First-principles data

Compound & Case & Functional & Remark & Quadrupole coupling C_Q of ¹⁷O [MHz] & Field-gradient asymmetry η \\
\hline
InGaZnO$_4$ (amorphous, low density, 5.53 g/cm³) & O atom (bonded to 2 In and 2 Zn at 1.99 to 2.13 Å), defect-free, quenched sample 1 & r2SCAN meta-GGA & such values missed their lab check; a learned potential made the glass & 2.42 & 0.34 \\